Computed values

rMS-RPBEl run on LuCuSi in P63/mmc finished: calculated band gap = 0.0 eV
PBEsol run on triclinic ordered Ni2Al0.5Ga0.5SiGe2 in P1, #1, 1/1 superlattice finished: calculated band gap = 0.0 eV
r2SCAN+SOC run on orthorhombic HfRuGe in Pnma, #62 finished: calculated band gap = 0.0 eV
HSE06 run on tetragonal HfSc2Cu in P4/mmm, #123 finished: calculated band gap = 0.0 eV
r²SCAN run on orthorhombic ordered YSi1.5Ge1.5 in Amm2, #38, 1/1 superlattice finished: calculated band gap = 0.0 eV
r²SCAN run on monoclinic MgZnPN3 in Cm, #8, 2/2 superlattice finished: calculated band gap = 3.5 eV
HSE06 run on 2H-AlN finished: calculated band gap = 5.6 eV; vs measured: band gap 6.2 eV (wurtzite, 300 K, direct)
BEEF-vdW run on hexagonal ordered Ti2Al0.5Ga0.5O in P-6m2, #187, 1/1 superlattice finished: calculated band gap = 0.0 eV
DD-RSH-CAM run on monoclinic ZrSnSi2O8 in P2/c, #13, 2/2 superlattice finished: calculated band gap = 5.7 eV
MN12-SX run on monoclinic ordered In0.75Ga0.25Te0.5S0.5 in Pm, #6 finished: calculated band gap = 1.3 eV
HSE06+D3 run on Te2As2S, freestanding sheet finished: calculated band gap = 1.4 eV
HSE06 run on A15 Ta3Au finished: calculated band gap = 0.0 eV; vs measured: band gap 0 eV (A15, a metal, no gap)
rMS-RPBEl run on orthorhombic Pd5Sn in Cmmm, #65 finished: calculated band gap = 0.0 eV
PBEsol run on rhombohedral FeCoNi3 in R3m, #160 finished: calculated band gap = 0.0 eV
HSEsol run on orthorhombic Zr2Ti2Ag in Cmme, #67, 2/2 superlattice finished: calculated band gap = 0.0 eV
r²SCAN run on orthorhombic Ta4VW in Pmmm, #47, 1/1 superlattice finished: calculated band gap = 0.0 eV